Computed values

| formula | symmetry | theory | result | lab value |
|---|---|---|---|---|
| Ge2(SO3)(SeO3)3 | R-3 | r2SCAN+rVV10 | mass density 4.42 g/cm3; energy relative to competing phases 34 meV/atom; cohesive energy (E_coh) 4.19 eV/atom | - |
| ScZrGe2 | Amm2 | r2SCAN+rVV10 | mass density 6.24 g/cm3; energy relative to competing phases 4 meV/atom; cohesive energy (E_coh) 5.49 eV/atom; Fermi-level density of states 0.35 per eV per atom | - |
| SbTe2 | C2/m | r2SCAN+rVV10 | mass density 6.09 g/cm3; energy relative to competing phases 29 meV/atom; cohesive energy (E_coh) 2.66 eV/atom | - |
| RbLa4InTe4 | P2/m | DFT (PBEsol) | mass density 5.92 g/cm3; energy relative to competing phases 84 meV/atom; Fermi-level density of states 0.37 per eV per atom | - |
| calcium selenogallate | C2/m | r2SCAN+rVV10 | mass density 4.32 g/cm3; energy relative to competing phases 85 meV/atom; cohesive energy (E_coh) 3.80 eV/atom | CaGa2Se4 (BaIn2Se4 type, Fddd): density = 4.68 g/cm³ (directly measured density) |
| BaLa5ZnS5 | P4/nmm | r2SCAN meta-GGA | mass density 5.34 g/cm3; energy relative to competing phases 55 meV/atom; cohesive energy (E_coh) 5.19 eV/atom; Fermi-level density of states 0.39 per eV per atom | - |
| Ni2Th7O12 | P-3m1 | r2SCAN meta-GGA | mass density 10.06 g/cm3; energy relative to competing phases 36 meV/atom; cohesive energy (E_coh) 7.66 eV/atom; Fermi-level density of states 0.09 per eV per atom | - |
| CsLaIr4Ge2Si2 | P4/mmm | r2SCAN meta-GGA | mass density 9.61 g/cm3; energy relative to competing phases 23 meV/atom; Fermi-level density of states 0.37 per eV per atom | - |
| Rb2BiNbO6 | P4mm | r2SCAN meta-GGA | mass density 6.61 g/cm3; energy relative to competing phases 54 meV/atom; cohesive energy (E_coh) 4.67 eV/atom | - |
| CoSc2O4 | Fd-3m | r2SCAN+U | mass density 4.22 g/cm3; energy relative to competing phases 35 meV/atom | - |
| WTcIr2 | Ama2 | r2SCAN meta-GGA | mass density 19.11 g/cm3; energy relative to competing phases 57 meV/atom; cohesive energy (E_coh) 7.44 eV/atom; Fermi-level density of states 0.49 per eV per atom | - |
| Bi2Mg6O9 | P-3 | r2SCAN meta-GGA | mass density 5.06 g/cm3; energy relative to competing phases 108 meV/atom; cohesive energy (E_coh) 4.74 eV/atom | - |
| YPd4Cu6Au2 | Immm | r2SCAN meta-GGA | mass density 11.25 g/cm3; energy relative to competing phases 17 meV/atom | - |
| Nb6ZnC3Sb2 | Cmcm | r2SCAN meta-GGA | mass density 8.10 g/cm3; energy relative to competing phases 38 meV/atom; cohesive energy (E_coh) 6.16 eV/atom; Fermi-level density of states 0.37 per eV per atom | - |
| KCr3Ir2S8 | C2/m | r2SCAN meta-GGA | mass density 5.34 g/cm3; energy relative to competing phases 22 meV/atom; cohesive energy (E_coh) 4.43 eV/atom | - |
| Ag6HgAl6O13 | P-1 | r2SCAN meta-GGA | mass density 6.83 g/cm3; energy relative to competing phases 50 meV/atom; cohesive energy (E_coh) 4.92 eV/atom | - |